Calculated properties

Within r²SCAN+rVV10, the etch step (*Si)3SiH + Br(g) → (*Si)3Si• + HBr(g) (Br• taking H) on slab of Si(111) whose top-layer atoms are each capped with one H (1.15 nm² cell) is found to have a change in outward dipole moment per cell after the reaction step and removal of any gaseous product, relative to the surface before the step of -0.01 e Å.
Within r²SCAN+rVV10, the etch step (*Ge)2Ge(OH)2 + H2O(g) + NH3(g) → (*Ge)Ge(OH)3 + *GeH + NH3(g) (H2O breaking the Ge-Ge back bond, with NH3 as the proton's relay; once the site has reacted with 1 H2O) on slab of Ge(111) whose top-layer atoms are each capped with one H (1.25 nm² cell) is found to have a change in outward dipole moment per cell after the reaction step and removal of any gaseous product, relative to the surface before the step of 0.06 e Å.